Calculated properties

| compound | symmetry | system | theory | formation energy [eV] |
|---|---|---|---|---|
| YScInN3 | I4mm | neutral Sc vacancy (VSc), 30-atom cell, from the pure elements | PET-OMat-S (machine-learned potential) | 8.13 |
| In4Sb3As | P-43m | neutral In vacancy, 32-atom cell, from the pure elements | GGA-PBEsol | 2.39 |